Calculated properties

Pt2SSe [P-6m2]; GGA-PBE; DOS near E_F (about ±0.2 eV) 0.572 states/eV per atom
Mg3STe2 [P3m1]; LDA+SOC; electron band mass 0.20 m_0
N3Nb2Ti [P-3m1]; GGA-PBEsol; average volume per atom 10 Å3/atom
BaCaO6Sn2 [P4/mmm], fixed CaBaTi2O6 cell; GGA-PBE (remark: doubtful); hole eff. mass (directional harmonic avg.) 1.091 m_0
HfPtS2Se2 [Pm], +4.5% shear strain between [010] and [100]; HSE06@PBE; calculated minimum direct band gap 1.346 eV
CCrTaV [P-3m1]; DFT-LDA; formation energy -0.1 eV per atom
PdRh [P4/mmm]; revPBE; DOS near E_F (about ±0.2 eV) 1.750 states/eV per atom; mean Fermi velocity ⟨v_F⟩ 3.547 10⁵ m/s
Cd2SeTe [Cm], +2% (001) biaxial strain; PET-OMAD-S (machine-learned potential); strain energy 5.631 meV/atom; average in-plane stress (σ_xx + σ_yy)/2 (tensile > 0) 1.427 GPa